## BaN$_3$W (space group P2$_1$/c), anion: N
DFT-HSE06 results
energy of hydrolysis to NH3: -1.85 eV per H₂O

## N$_{11}$Si$_6$Y$_3$ (space group P4bm), anion: N
DFT-r2SCAN results
energy of hydrolysis to NH3: -2.09 eV per H₂O

## MoN$_4$Sr$_3$ (space group C2/c), anion: N
DFT-r2SCAN results
energy of hydrolysis to NH3: -1.60 eV per H₂O

## MgN$_6$Zr$_5$ (space group C2/m), anion: N
DFT-r2SCAN results
energy of hydrolysis to NH3: -1.52 eV per H₂O

## N$_5$Ti$_4$ (space group I4/m), anion: N
DFT-r2SCAN results
energy of hydrolysis to NH3: -0.96 eV per H₂O